Calculated properties

gaseous CoCp(CO)(py) (name: carbonyl(cyclopentadienyl)(pyridine)cobalt) was studied in ωB97M-V//ωB97X-D3(BJ) (remark: spin-contaminated), where its C 2p component of the MO hosting the attached electron after geometry relaxation of the anion equals 69 %, its N 2p component of the MO hosting the attached electron after geometry relaxation of the anion equals 22 %, its Co 3d component of the MO hosting the attached electron after geometry relaxation of the anion equals 4 %, its fraction of the relaxed anion's excess-electron orbital outside the occupied free-atom shells equals 4 % and its r_rms of the extra electron's orbital in the relaxed anion equals 2.1 angstrom.